According to BEEF-vdW on rescaled rev-vdW-DF2 geometries, Ga in place of one Zr atom 1.1 Å below the Si-terminated ZrSi2(021) surface (axes c < a < b, Ga relaxes off the site) (remark: the same calculation in rev-vdW-DF2 missed its lab check on pure metals) has a substitution energy (Ga taken from gaseous GaH3 minus 3/2 H2, Zr returned to solid Zr) of 1.37 eV. At the rev-vdW-DF2 level, Mo in place of one Si atom 1.9 Å below the Si-terminated NbSi2(10-12) surface (remark: this method missed its lab check on pure metals) shows a substitution energy (Mo taken from solid Mo, Si returned to solid Si) of 1.80 eV and a segregation energy (from the like site 4.1 Å deep, negative if this site is favored) of -0.42 eV. At the BEEF-vdW on rescaled rev-vdW-DF2 geometries level, the hexagonal MoSi2(10-11) surface (Si-terminated) containing one Zn-on-Mo point defect at a depth of 1.2 Å (Zn relaxes off the site) (remark: the same calculation in rev-vdW-DF2 missed its lab check on pure metals) shows a substitution energy (Zn taken from solid Zn, Mo returned to solid Mo) of 1.68 eV and a segregation energy (from the like site 4.6 Å deep, negative if this site is favored) of -1.78 eV. At the BEEF-vdW on rescaled rev-vdW-DF2 geometries level, substitutional Br at a site 2.2 Å below the Ir(111) surface (remark: the same calculation in rev-vdW-DF2 missed its lab check on pure metals) shows a substitution energy (Br taken from gaseous HBr minus ½ H2, Ir returned to solid Ir) of 4.58 eV and a segregation energy (from the like site 4.4 Å deep, negative if this site is favored) of -0.34 eV. According to r2SCAN+rVV10 on rescaled rev-vdW-DF2 geometries, a substitutional Pt atom in the top layer of Cu(110) (remark: the same calculation in rev-vdW-DF2 missed its lab check on pure metals) has a substitution energy (Pt taken from solid Pt, Cu returned to solid Cu) of -0.36 eV and a segregation energy (from the like site 3.7 Å deep, negative if this site is favored) of 0.28 eV. At the BEEF-vdW on rescaled rev-vdW-DF2 geometries level, a substitutional Ga atom in the top layer of Mo(100) (remark: the same calculation in rev-vdW-DF2 missed its lab check on pure metals) shows a substitution energy (Ga taken from gaseous GaH3 minus 3/2 H2, Mo returned to solid Mo) of -3.01 eV. At the rev-vdW-DF2 level, substitutional O at the Co site 3.8 Å below the Si-terminated CoSi2(111) surface (O relaxes off the site) (remark: this method missed its lab check on pure metals; the thin clean slab is slightly more stable with its upper planes slid) shows a substitution energy (O taken from gaseous H2O minus H2, Co returned to ferromagnetic solid Co) of 1.95 eV. According to BEEF-vdW on rescaled rev-vdW-DF2 geometries, substitutional Ir at a site 2.2 Å below the W(110) surface (remark: the same calculation in rev-vdW-DF2 missed its lab check on pure metals) has a substitution energy (Ir taken from solid Ir, W returned to solid W) of 0.74 eV and a segregation energy (from the like site 4.4 Å deep, negative if this site is favored) of 0.02 eV. According to rev-vdW-DF2, Ag substituting for one Ti atom at a depth of 4.7 Å in Si-terminated C54 TiSi2(111) (axes a < b < c) (remark: this method missed its lab check on pure metals; the clean surface is partly reconstructed) has a substitution energy (Ag taken from solid Ag, Ti returned to solid Ti) of 3.43 eV. At the RPBE on rescaled rev-vdW-DF2 geometries level, substitutional Sn at the Ir site 3.5 Å below the Si-terminated IrSi(011) surface (axes b < a < c) (remark: the same calculation in rev-vdW-DF2 missed its lab check on pure metals; a whole plane shifted sideways, so it may depend on the slab's size; metastable, as a structure with a displaced host atom lies lower) shows a substitution energy (Sn taken from solid α-Sn, Ir returned to solid Ir) of 2.15 eV. According to r2SCAN+rVV10 on rescaled rev-vdW-DF2 geometries, the W_Al defect 2.1 Å beneath the Al/Co-terminated (110) surface of CoAl (remark: the same calculation in rev-vdW-DF2 missed its lab check on pure metals; the slab may have a lower magnetic state) has a substitution energy (W taken from solid W, Al returned to solid Al) of 1.20 eV and a segregation energy (from the like site 4.1 Å deep, negative if this site is favored) of -0.66 eV. According to rev-vdW-DF2, the Si-terminated TaSi2(10-12) surface with one Si atom at 1.9 Å depth replaced by Mo (remark: this method missed its lab check on pure metals) has a substitution energy (Mo taken from solid Mo, Si returned to solid Si) of 1.80 eV and a segregation energy (from the like site 4.2 Å deep, negative if this site is favored) of -0.31 eV. At the BEEF-vdW on rescaled rev-vdW-DF2 geometries level, substitutional As at the Ru site 2.2 Å below the Ru/Si-terminated (110) surface of CsCl-type RuSi (remark: the same calculation in rev-vdW-DF2 missed its lab check on pure metals; metastable, as a structure with a displaced host atom lies lower) shows a substitution energy (As taken from gaseous AsH3 minus 3/2 H2, Ru returned to solid Ru) of 3.01 eV and a segregation energy (from the like site 4.2 Å deep, negative if this site is favored) of -0.69 eV. According to RPBE on rescaled rev-vdW-DF2 geometries, the Ti_Ni defect 4.0 Å beneath the Ni/Si-terminated (111) surface of NiSi (axes b < a < c) (remark: the same calculation in rev-vdW-DF2 missed its lab check on pure metals) has a substitution energy (Ti taken from solid Ti, Ni returned to ferromagnetic solid Ni) of 1.09 eV. At the rev-vdW-DF2 level, substitutional In at a site 4.3 Å below the Rh(111) surface (remark: this method missed its lab check on pure metals) shows a substitution energy (In taken from gaseous InH3 minus 3/2 H2, Rh returned to solid Rh) of -2.14 eV. According to rev-vdW-DF2, a substitutional Ga atom in the top layer of Ru(0001) (remark: this method missed its lab check on pure metals) has a substitution energy (Ga taken from gaseous GaH3 minus 3/2 H2, Ru returned to solid Ru) of -3.02 eV and a segregation energy (from the like site 4.2 Å deep, negative if this site is favored) of -1.54 eV.